Calculated properties

Compound & System & Theory & Remark & Result \\
\hline
free-standing ZrO$_{2}$ slab (parent phase: tetragonal P42/nmc, orientation: (101), cation layers: 8) & indexed in a 3.6 × 3.6 × 5.2 Å basis, double-sided H$_{2}$O adsorption, 4 per side per 45 Å² cell & r²SCAN on r²SCAN+rVV10 geometries & not checked against measurements & energy relative to the bulk monoclinic (P21/c) phase and free H2O at 0 K 22.3 meV per cation; energy of the crystal that it was cut from relative to the bulk monoclinic (P21/c) phase 79.8 meV per cation \\
isolated slab with 2 metal-atom layers built from bulk P21/c Hf$_{0.5}$Zr$_{0.5}$O$_{2}$ in the (001) orientation & cations ordered in alternating Hf and Zr planes, 2 H$_{2}$O per surface, in-plane cell area 27 Å² & HSE06 on r²SCAN+rVV10 geometries & not checked against measurements & energy relative to the bulk monoclinic (P21/c) phase and free H2O at 0 K 38.0 meV per cation; energy of the crystal that it was cut from relative to the bulk monoclinic (P21/c) phase 0.1 meV per cation \\
isolated slab with 5 metal-atom layers built from bulk P21/c HfO$_{2}$ in the ($\bar{1}$11) orientation & with 5 adsorbed H$_{2}$O per face in a 44 Å² surface unit cell & PBEsol on r²SCAN+rVV10 geometries & not checked against measurements & energy relative to the bulk monoclinic (P21/c) phase and free H2O at 0 K -224.4 meV per cation \\